| Compound | Case | Functional | Remark | Result |
|---|---|---|---|---|
| clean Cu(111) | Cl atom (bonded to 3 Cu of the surface; one of 3 alike) of reacted PCl3 (split into P (on Cu) and 3 × Cl (on Cu)), at a coverage of 1.14/nm² | PBEsol ΔSCF on r2SCAN+rVV10 geometries | its lab check passed, but had no case like this; other products may be lower | Cl 2p3/2 BE (vs. E$_{F}$, one-point calibration to experiment) 198.33 eV |
| amorphous Al$_{2}$O$_{3}$ with a surface OH density of 7.2 nm⁻² | surface O atom (bonded to 3 Al, and to Zn of the adsorbate; 2.7 Å below the adsorbate-free surface's top heavy atom; one of 2 alike) beside reacted ZnEt2 (split into C2H5Zn (on O) and C2H5 (on Al)), at a coverage of 0.45/nm² | r2SCAN ΔSCF on r2SCAN+rVV10 geometries | its lab check passed, but had no case like this; one small patch, and a learned potential made the glass; the surface is metastable, as it has a lower form; other products may be lower | BE(O 1s) relative to E$_{vac}$ of the surface prior to adsorption (single-line experimental calibration) 535.94 eV; binding energy offset of the oxygen 1s photoemission peak from the substrate's own peak -0.09 eV; initial-state contribution to the substrate-referenced oxygen 1s binding-energy shift 0.02 eV; final-state term of ΔE$_{B}$(O 1s) relative to the substrate peak -0.11 eV |
| vanadium substituting for Mo next to a vacancy of Te in an isolated, free-standing 2H-MoTe$_{2}$ monolayer | - | r2SCAN+rVV10 | not checked against measurements | formation energy when neutral (from bcc V, bcc Mo and solid Te) 2.53 eV |
| rock-salt MgO with 4 Be for Mg in 16 formula units | one quasi-random cell, (001) film clamped to the lattice of VN, space group P1, pseudocubic axes a ≤ b, single domain at 0 K and fixed strain | DFT (LDA) | the same calculation in r2SCAN+rVV10 missed its lab check; r2SCAN+rVV10 misses the rise in permittivity seen in real (Be,Mg)O films | average static permittivity ⟨ε$_{s}$⟩ 10.2; out-of-plane static κ 11.7; a-axis static dielectric constant 8.88; static dielectric constant along b 10.1; static k value in the c direction 11.7 |
| cluster of 4 Ru atoms on the clean β-Si$_{3}$N$_{4}$(0001) surface | lowest-energy geometry found, no chemical reaction with the support | DFT-PBEsol | the same calculation in r2SCAN+rVV10 missed its lab check; the surface is metastable, as it has a lower form | −E$_{form}$ per atom of the adsorbed cluster, relative to isolated adatoms (positive = stable) 0.28 eV; energy per atom relative to the bulk metal 1.35 eV; per-atom atomisation energy of the adsorbed cluster into gas-phase atoms, leaving the clean slab 6.41 eV; E$_{frag}$ (2 + 2 atoms, fragments adsorbed) 0.10 eV |
| monoclinic ZrO$_{2}$ | H–O defect pair (H$_{i}$–O$_{i}$), charge state 0, total spin 1/2, approximate point group C1 | r2SCAN on HSE06 geometries | this charge is never the stable one | total spin population on the H atoms 0.00 electrons; total spin population on the O atoms 1.02 electrons; total spin population on the Zr atoms -0.02 electrons |
| monoclinic (P21/c) Hf0.5Zr0.5O2 with Ba on 6.25% of the cation sites and compensating vacancies on 3.12% of the O sites | clamped to the polar phase's (111) plane at -2% biaxial strain, in its own lowest orientation, one quasi-random Hf15Zr15Ba2O62 cell | r2SCAN+rVV10 | - | effective coordination number of Ba 6.1; average bond length l$_{av}$ of Ba 2.569 angstrom; effective coordination number of Hf 6.4; average bond length l$_{av}$ of Hf 2.111 angstrom; effective coordination number of Zr 6.2; average bond length l$_{av}$ of Zr 2.125 angstrom |
| Cl-covered GaAs(110) at a coverage of 4.4 Cl atoms/nm², starting from the clean surface | periodic surface cell, 1.35 nm² in area | r2SCAN+rVV10 | a rebuilt layer, which a real surface needn't reach; from a provisional projection | initial mean ICOHP of intact Ga–As backbonds, surface Ga later bonded to 1 added Cl -5.17 eV; post-modification mean ICOHP of surviving back bonds to As at surface Ga bonded to 1 added Cl -4.79 eV |